First-principles data

1. Pm-3m HoHg(100) on R-3m BaTiF6(10-10): r²SCAN+rVV10 (remark: this method failed a lab check: work of separation) work of separation 1.42 J/m²
2. interface between α-FeSi$_2$ and CdS(0001): r²SCAN with HSE06 band edges (remark: this method failed a lab check: a barrier's change between two contacts on one III–V crystal; this method failed a lab check: a barrier's change between two nitrides or other such compounds on Si or Ge) electron barrier 0.16 eV, hole barrier 2.01 eV
3. Ca$_3$AsN(100)/SiC$_2$N$_4$(110): r²SCAN+rVV10 with HSE06 band edges valence offset (film less substrate) 2.06 eV, conduction offset (film less substrate) -1.87 eV
4. Zn_Al or Zn_In at the In$_{0.5}$Al$_{0.5}$As/InP(001) interface, 1.43×10¹⁴ per cm²: r²SCAN energy relative to the main interface site (in place of Al, in the interior of In0.5Al0.5As) 0.01 eV
5. rhombohedral BaTiO$_3$(11$\bar{2}$0)/Na$_2$Se(110): r²SCAN+rVV10 with HSE06 band edges valence offset (film less substrate) -1.35 eV, conduction offset (film less substrate) -0.63 eV
6. V$_3$Sn(100)/Ca$_2$Ge(001) junction: r²SCAN+rVV10 shortest distance across 2.42 Å, interface dipole 0.93 eV
7. Au(001) on CoSi2(110) (fluorite structure): r²SCAN+rVV10 work of separation 2.79 J/m², work of adhesion (at most twice the metal's surface energy) 2.79 J/m², contact angle 0 degrees, spacing 2.01 Å
8. cubic CdSe(110)/PbO(100) junction: r²SCAN+rVV10 work of separation 0.25 J/m², shortest distance across 3.64 Å, interface dipole 0.25 eV
9. BiYO$_3$–BaSnO$_3$ heterointerface, coherently strained to (001)-oriented BaSnO$_3$: a dielectric-dependent hybrid with spin–orbit coupling (remark: this method failed a lab check: barrier for electrons) electron barrier from the first layer into the second -1.956 eV
10. interface between Ta$_2$Ni and AlGaAs$_2$(001): r²SCAN interface energy 0.80 J/m²
11. V$_2$O$_5$(001)/cubic ZrO$_2$(111): r²SCAN+rVV10 with HSE06 band edges valence offset (film less substrate) -1.76 eV, conduction offset (film less substrate) -3.93 eV
12. BeTe(110)/ZnGeAs$_2$(110), lattice match 4: HSE06 (remark: this method missed its lab check) valence offset (film less substrate) -0.29 eV, conduction offset (film less substrate) 1.04 eV
13. AlSb(110)/ZnTe(110): r²SCAN+rVV10 valence offset (film less substrate) 0.43 eV
14. Pd(111)–AlN(11$\bar{2}$0) interface: r²SCAN+rVV10 (remark: this method failed its lab check) work of separation 2.26 J/m², work of adhesion (at most twice the metal's surface energy) 2.26 J/m², contact angle 79 degrees
15. film of V$_8$N(100) on monoclinic Ga$_2$O$_3$(100): r²SCAN+rVV10 with HSE06 band edges (remark: this method failed a lab check: a barrier's change between two metals on one substrate) electron barrier 0.26 eV, hole barrier 3.91 eV
16. MgGeP$_2$(001)/AlAs(100), lattice match 2: r²SCAN+rVV10 (remark: not checked against measurements) valence offset (film less substrate) -0.11 eV, conduction offset (film less substrate) -0.10 eV